DFT results

Ru/o-Hf$_{0.5}$Zr$_{0.5}$O$_{2}$/Ru stack in short circuit ((111)-oriented Pca2_1 film, (0001)-oriented metal), 6 cation planes thick, ordered alloy, hcp Ru strained to fit the film, abrupt single-domain model, polarization counted from cubic fluorite, polarized from bottom to top, with one O vacancy just under cation plane 3 from the bottom (by its place in the cubic fluorite), on a site that is fourfold in the bulk, one per 45 Å², neutral cell, planes counted from the interface that the polarization points away from
functional: r²SCAN+rVV10
remark: not checked against measurements
out-of-plane polar cation–anion displacement in cation layer 1: 0.15 angstrom
out-of-plane polar cation–anion displacement in cation layer 2: 0.17 angstrom
out-of-plane polar cation–anion displacement in cation layer 3: 0.19 angstrom
out-of-plane polar cation–anion displacement in cation layer 4: 0.19 angstrom
out-of-plane polar cation–anion displacement in cation layer 5: 0.19 angstrom
out-of-plane polar cation–anion displacement in cation layer 6: 0.24 angstrom